{"formula": "polar orthorhombic (Pca21) HfO2 with In on 12.5% of the cation sites and Nb on 12.5% of the cation sites", "case": "fully relaxed (zero stress), one Hf24In4Nb4O64 SQS realization, single ferroelectric domain, Voigt axes 1 ∥ long lattice vector and 3 ∥ P counted from fluorite", "xc": "r2SCAN+rVV10", "clamped-ion piezoelectric constant e33 [C m⁻²]": 0.61, "e33, ionic part [C m⁻²]": -2.20, "unrelaxed-ion elastic constant C33 [GPa]": 443}
{"formula": "wurtzite ZnO:Ti with 2.08% cation-site substitution and 2.08% of cation sites vacant for charge compensation", "case": "zero pressure, one Zn46TiO48 SQS, single-domain state", "xc": "r2SCAN+rVV10", "clamped-ion piezoelectric constant e33 [C m⁻²]": -0.68, "e33, ionic part [C m⁻²]": 1.99, "unrelaxed-ion elastic constant C33 [GPa]": 307}
{"formula": "wurtzite-structure AlN with 16.7% of its cation sites occupied by Lu", "case": "(0001) monodomain film, in-plane biaxial strain +3%, a single quasi-random Al40Lu8N48 configuration", "xc": "r2SCAN+rVV10", "clamped-ion piezoelectric constant e33 [C m⁻²]": -0.29, "e33, ionic part [C m⁻²]": 2.85, "unrelaxed-ion elastic constant C33 [GPa]": 374}
{"formula": "polar orthorhombic (Pca21) Hf0.5Zr0.5O2 with V on 6.25% of the cation sites and N on 3.12% of the anion sites", "case": "stress-free, one quasi-random Hf15Zr15V2O62N2 cell, single domain, axis 1 the long one and 3 along the polarization as counted from fluorite", "xc": "r2SCAN+rVV10", "remark": "functionals disagree widely", "clamped-ion piezoelectric constant e33 [C m⁻²]": 0.66, "e33, ionic part [C m⁻²]": -2.35}
{"formula": "wurtzite GaN with Zn on 16.7% of the cation sites and Ge on 16.7% of the cation sites", "case": "stress-free, one quasi-random Ga32Zn8Ge8N48 cell, single domain", "xc": "r2SCAN+rVV10", "clamped-ion piezoelectric constant e33 [C m⁻²]": -0.86, "e33, ionic part [C m⁻²]": 1.58, "unrelaxed-ion elastic constant C33 [GPa]": 458}
{"formula": "wurtzite GaN with Sc on 41.7% of the cation sites, with the dopants confined to every second basal plane", "case": "stress-free, Ga28Sc20N48 cell, single domain", "xc": "r2SCAN+rVV10", "clamped-ion piezoelectric constant e33 [C m⁻²]": -0.92, "e33, ionic part [C m⁻²]": 2.38, "unrelaxed-ion elastic constant C33 [GPa]": 334}
{"formula": "wurtzite AlN with B on 16.7% of the cation sites", "case": "(0001) film at -2% biaxial strain, one quasi-random Al40B8N48 cell, single domain", "xc": "r2SCAN+rVV10", "remark": "linear only in small strains; functionals disagree widely", "clamped-ion piezoelectric constant e33 [C m⁻²]": -0.59, "e33, ionic part [C m⁻²]": -0.27}
{"formula": "wurtzite Al0.75Sc0.25N with compensating vacancies on 4.17% of the cation sites and compensating vacancies on 4.17% of the N sites", "case": "stress-free, one quasi-random Al34Sc12N46 cell, single domain", "xc": "r2SCAN+rVV10", "clamped-ion piezoelectric constant e33 [C m⁻²]": -0.34, "e33, ionic part [C m⁻²]": 3.16, "unrelaxed-ion elastic constant C33 [GPa]": 349}
{"formula": "HfO2:Y (Pca2₁, 6.25% cation-site substitution, 1.56% of O sites vacant for charge balance)", "case": "(111) film with εxx = εyy = +1% in the film plane, one quasirandom Hf30Y2O63 supercell, monodomain, index 1 for the long axis, index 3 for the polarization direction relative to fluorite", "xc": "r2SCAN+rVV10", "clamped-ion piezoelectric constant e33 [C m⁻²]": 0.57, "e33, ionic part [C m⁻²]": -1.81, "unrelaxed-ion elastic constant C33 [GPa]": 433}
{"formula": "polar orthorhombic (Pca21) HfO2 with Lu on 12.5% of the cation sites and Ta on 12.5% of the cation sites", "case": "fully relaxed (zero stress), one Hf24Lu4Ta4O64 SQS realization, single ferroelectric domain, Voigt axes 1 ∥ long lattice vector and 3 ∥ P counted from fluorite", "xc": "r2SCAN+rVV10", "clamped-ion piezoelectric constant e33 [C m⁻²]": 0.62, "e33, ionic part [C m⁻²]": -2.05, "unrelaxed-ion elastic constant C33 [GPa]": 449}
{"formula": "polar orthorhombic (Pca21) ZrO2 with Mg on 3.12% of the cation sites and Nb on 6.25% of the cation sites", "case": "fully relaxed (zero stress), one Zr29Nb2MgO64 SQS realization, single ferroelectric domain, Voigt axes 1 ∥ long lattice vector and 3 ∥ P counted from fluorite", "xc": "r2SCAN+rVV10", "clamped-ion piezoelectric constant e33 [C m⁻²]": 0.65, "e33, ionic part [C m⁻²]": -2.36, "unrelaxed-ion elastic constant C33 [GPa]": 424}
{"formula": "wurtzite-structure AlN with 33.3% of its cation sites occupied by Y", "case": "(0001) monodomain film, in-plane biaxial strain -2%, a single quasi-random Al32Y16N48 configuration", "xc": "r2SCAN+rVV10", "clamped-ion piezoelectric constant e33 [C m⁻²]": -0.63, "e33, ionic part [C m⁻²]": 2.28, "unrelaxed-ion elastic constant C33 [GPa]": 376}
{"formula": "Hf0.5Zr0.5O2:Zn (Pca2₁, 3.12% cation-site substitution, 1.56% of O sites vacant for charge balance)", "case": "(001) film with εxx = εyy = 0% in the film plane, one quasirandom Zr16Hf15ZnO63 supercell, monodomain, index 1 for the long axis, index 3 for the polarization direction relative to fluorite", "xc": "r2SCAN+rVV10", "clamped-ion piezoelectric constant e33 [C m⁻²]": 0.60, "e33, ionic part [C m⁻²]": -1.99, "unrelaxed-ion elastic constant C33 [GPa]": 431}
{"formula": "Hf0.5Zr0.5O2:Sr (Pca2₁, 3.12% cation-site substitution, 1.56% of O sites vacant for charge balance)", "case": "(001) film with εxx = εyy = +3% in the film plane, one quasirandom Zr16Hf15SrO63 supercell, monodomain, index 1 for the long axis, index 3 for the polarization direction relative to fluorite", "xc": "r2SCAN+rVV10", "clamped-ion piezoelectric constant e33 [C m⁻²]": 0.51, "e33, ionic part [C m⁻²]": -3.17, "unrelaxed-ion elastic constant C33 [GPa]": 398}
{"formula": "polar orthorhombic (Pca21) HfO2 with Ba on 3.12% of the cation sites and compensating vacancies on 1.56% of the O sites", "case": "(001) film at -3% biaxial strain, one quasi-random Hf31BaO63 cell, single domain, axis 1 the long one and 3 along the polarization as counted from fluorite", "xc": "r2SCAN+rVV10", "remark": "functionals disagree widely", "clamped-ion piezoelectric constant e33 [C m⁻²]": 0.63, "e33, ionic part [C m⁻²]": -1.23}
{"formula": "polar orthorhombic (Pca21) Hf0.5Zr0.5O2 with Gd on 12.5% of the cation sites and Nb on 12.5% of the cation sites", "case": "stress-free, one quasi-random Hf12Zr12Gd4Nb4O64 cell, single domain, axis 1 the long one and 3 along the polarization as counted from fluorite", "xc": "r2SCAN+rVV10", "clamped-ion piezoelectric constant e33 [C m⁻²]": 0.65, "e33, ionic part [C m⁻²]": -2.70, "unrelaxed-ion elastic constant C33 [GPa]": 425}
{"formula": "wurtzite GaN co-doped with Zn (25% of cation sites) and Si (25% of cation sites)", "case": "zero pressure, one Ga24Zn12Si12N48 SQS, single-domain state", "xc": "r2SCAN+rVV10", "clamped-ion piezoelectric constant e33 [C m⁻²]": -0.82, "e33, ionic part [C m⁻²]": 1.62, "unrelaxed-ion elastic constant C33 [GPa]": 493}
{"formula": "wurtzite-structure GaN with 8.33% of its cation sites occupied by La", "case": "(0001) monodomain film, in-plane biaxial strain -3%, a single quasi-random Ga44La4N48 configuration", "xc": "r2SCAN+rVV10", "clamped-ion piezoelectric constant e33 [C m⁻²]": -1.05, "e33, ionic part [C m⁻²]": 1.57, "unrelaxed-ion elastic constant C33 [GPa]": 455}
{"formula": "wurtzite AlN co-doped with Mg (8.33% of cation sites) and Zr (8.33% of cation sites)", "case": "(0001) monodomain film, in-plane biaxial strain +3%, a single quasi-random Al40Mg4Zr4N48 configuration", "xc": "r2SCAN+rVV10", "clamped-ion piezoelectric constant e33 [C m⁻²]": -0.27, "e33, ionic part [C m⁻²]": 3.04, "unrelaxed-ion elastic constant C33 [GPa]": 377}
{"formula": "polar orthorhombic (Pca21) ZrO2 with Cr on 12.5% of the cation sites and compensating vacancies on 3.12% of the O sites", "case": "stress-free, one quasi-random Zr28Cr4O62 cell, single domain, axis 1 the long one and 3 along the polarization as counted from fluorite", "xc": "r2SCAN+rVV10", "clamped-ion piezoelectric constant e33 [C m⁻²]": 0.49, "e33, ionic part [C m⁻²]": -1.61, "unrelaxed-ion elastic constant C33 [GPa]": 423}
{"formula": "Hf0.5Zr0.5O2:Sc (Pca2₁, 12.5% cation-site substitution, 3.12% of O sites vacant for charge balance)", "case": "(111) film with εxx = εyy = -2% in the film plane, one quasirandom Hf14Zr14Sc4O62 supercell, monodomain, index 1 for the long axis, index 3 for the polarization direction relative to fluorite", "xc": "r2SCAN+rVV10", "remark": "the polar phase is strongly distorted; functionals disagree widely", "clamped-ion piezoelectric constant e33 [C m⁻²]": 0.47, "e33, ionic part [C m⁻²]": -0.83}
{"formula": "wurtzite-structure AlN with 8.33% of its cation sites occupied by La", "case": "(0001) monodomain film, in-plane biaxial strain +1%, a single quasi-random Al44La4N48 configuration", "xc": "r2SCAN+rVV10", "clamped-ion piezoelectric constant e33 [C m⁻²]": -0.48, "e33, ionic part [C m⁻²]": 2.18, "unrelaxed-ion elastic constant C33 [GPa]": 415}
{"formula": "wurtzite AlN co-doped with Mg (16.7% of cation sites) and Si (16.7% of cation sites)", "case": "(0001) monodomain film, in-plane biaxial strain +2%, a single quasi-random Al32Mg8Si8N48 configuration", "xc": "r2SCAN+rVV10", "clamped-ion piezoelectric constant e33 [C m⁻²]": -0.32, "e33, ionic part [C m⁻²]": 2.18, "unrelaxed-ion elastic constant C33 [GPa]": 429}
{"formula": "wurtzite AlN with B on 4.17% of the cation sites and Gd on 4.17% of the cation sites", "case": "stress-free, one quasi-random Al44B2Gd2N48 cell, single domain", "xc": "r2SCAN+rVV10", "clamped-ion piezoelectric constant e33 [C m⁻²]": -0.47, "e33, ionic part [C m⁻²]": 1.97, "unrelaxed-ion elastic constant C33 [GPa]": 466}